* ScTaO4 (Pnc2): MACE-MPA-0+D3(BJ) (machine-learned potential) cell volume per atom 12 Å3/atom